Computed values

According to r2SCAN, L12 Pd3Sn [Pm-3m] has a unit-cell parameter a of 4.008 Å. Measurements on it find a = 3.978 Å (ordered Cu3Au type).

At the r2SCAN level, the point defect Rh_Ge in trigonal germanium (Ge) [No. 164] (1 in 36) (remark: doubtful) shows a substitutional energy of 0.36 eV.

According to r2SCAN, Mg4YPt2 [P42/mnm] has a calculated energy band gap of 0.00 eV.

At the PBEsol level, monoclinic Na₄Al₃GaP₄H₄ [No. 8] (remark: doubtful) shows an electron effective mass m* of 0.38 m_e.

According to SevenNet-l3i5 (machine-learned potential), orthorhombic MnPt₃Cu [No. 63] (remark: not the ground state) has an E_form of -0.25 eV/atom.

At the SevenNet-l3i5 (machine-learned potential) level, cubic MgYPt₂ [No. 225] shows a min. optical phonon freq. at Γ (imag. as negative) of 54.48 cm⁻¹.

According to HSE03, a (11-20) slab of rhombohedral silver orthotellurate (Ag₆TeO₆) [No. 148] (5.1 Å film) has an IP of 5.38 eV.

At the r2SCAN+SOC level, the point defect Nb_Ti (next to 8 Ti and 4 Zn) in tetragonal Ti₄AuZn [No. 123] (1 in 16) shows a substitutional energy of 0.42 eV.

According to r2SCAN, monoclinic Mn₃ReO₆ [No. 14] (remark: not the ground state; doubtful: the run may have ended in a false, metastable or unconverged electronic or spin state) has an average volume per atom of 10.1 Å³ per atom.

According to PET-MAD-S 1.6 (machine-learned potential), the point defect V_Sb⁰ (site 2 of 2) in monoclinic ordered In₀.₇₅Ga₀.₂₅Sb [No. 5] (24-atom cell, from the pure elements) has a defect formation enthalpy ΔH_f of 0.68 eV.

According to PBEsol, tetragonal NaCuZnSnS₄ [No. 82] has an electron effective mass m* of 0.14 m_e.

According to PBEsol+D3(BJ), the (11-20) surface of Mg3N2 [R-3c] (10.8 Å film) (remark: doubtful: it includes the strain energy of another functional's geometry) has a surface energy of 2.13 J/m^2.

At the HSE12s level, a (110) slab of tetragonal FePd₂Au [No. 123] (5.9 Å film) (remark: doubtful: it includes the strain energy of another functional's geometry) shows a surface energy of 1.24 J/m^2.

At the r2SCAN level, a (100) slab of tetragonal Sc₄TiN₄ [No. 87] (3.5 Å film) shows a ⟨d_NN⟩ of 2.065 Å, a slab thickness d between the centres of the outermost atoms of 3.021 Å and a minimum nearest-neighbour distance of 1.983 Å.

According to r2SCAN, a (11-20) slab of rhombohedral ordered Cd₀.₈Hg₀.₂Se [No. 160] (6.5 Å film) has a surface energy of 0.35 J/m^2.

At the r2SCAN level, orthorhombic Mo₈Co₅Ir₃ [No. 42] shows a mean density of states in a window of roughly ±0.4 eV centred on E_F of 0.858 states/eV per atom and a mixing enthalpy with respect to Pmma MoIr and Pmma MoCo of 13.53 meV per atom.

According to HSE06, the point defect As_Au in monoclinic Pd₃AuTe₈ [No. 12] (1 in 4) (remark: doubtful: the cell isn't fully relaxed) has a mean density of states in a window of roughly ±0.4 eV centred on E_F of 0.383 states/eV per atom.

At the TASK level, a (100) slab of tetragonal YbNi₂Ge₂ [No. 139] (8.0 Å film) (remark: doubtful) shows a mean density of states in a window of roughly ±0.2 eV centred on E_F of 0.476 states/eV per atom.

At the MS1 level, a neutral Rh vacancy (14-fold site) in Mg2VRh5B2 [P4/mbm] (40-atom cell) (remark: doubtful: a label or description may not fit the structure that was computed) shows a mean density of states in a window of roughly ±0.4 eV centred on E_F of 0.341 states/eV per atom, a near-E_F spin polarization of 24.16 %, a total spin moment m_s of the cell of 3.239 μB and a maximum site-projected spin moment of 1.114 μB.

According to PBEsol, a (010) slab of orthorhombic Cr₅MnRh₆ [No. 65] (16.9 Å film) (remark: not the ground state; doubtful) has a surface energy of 2.94 J/m^2.

At the r2SCAN level, a (11-20) slab of rhombohedral SrAu₆Ge [No. 166] (6.9 Å film) shows a ⟨d_NN⟩ of 2.657 Å, a slab thickness d between the centres of the outermost atoms of 5.687 Å and a minimum nearest-neighbour distance of 2.538 Å.

At the LDA level, orthorhombic Ag₂SnTe₃ [No. 36] (remark: doubtful: it includes the strain energy of another functional's geometry) shows an E_form of 0.05 eV/atom.

According to WC, hexagonal rubidium nickel tribromide (RbNiBr₃) [No. 194] (remark: not the ground state; doubtful: it includes the strain energy of another functional's geometry) has an E_form of -1.17 eV/atom.

According to r2SCAN+SOC, Cd substituting for Cu in CaCuO2 [P4/mmm] (1 in 8) has a mean density of states in a window of roughly ±0.4 eV centred on E_F of 0.157 states/eV per atom.

According to HSE06, the (100) surface of Sr2In2Al [C2/m] (10.4 Å film) (remark: doubtful: it includes the strain energy of another functional's geometry) has a surface energy of 0.88 J/m^2.

According to MEAM (force field), orthorhombic Mn₄Co₃Ni [No. 42] has a polycrystalline transverse sound velocity of 2.629 km/s and a θ_D^el of 389.7 K.

According to LDA, trigonal InSnBi [No. 156] has a mean density of states in a window of roughly ±0.4 eV centred on E_F of 0.533 states/eV per atom.

According to HSE06, the point defect Ca_V in A15 V₃Ge (1 in 24) has a substitutional energy of 3.73 eV.

According to PBEsol, a neutral K vacancy in K2AgCuF6 [I4/mmm] (30-atom cell) has a mean density of states in a window of roughly ±0.4 eV centred on E_F of 0.320 states/eV per atom.

According to HSE06, Fe3CoNi2Ge3 [Amm2] has a calculated energy band gap of 0.00 eV.

According to r2SCAN, a (10-10) slab of hexagonal CaCu₂Ge [No. 194] (7.1 Å film) (remark: doubtful) has a work function φ of 3.35 eV.

At the BEEF-vdW level, the point defect Ag_Cu in rhombohedral Ti₂Ta₂Ru₃Cu [No. 160] (1 in 4) (remark: doubtful: it includes the strain energy of another functional's geometry) shows a substitutional energy of 1.02 eV.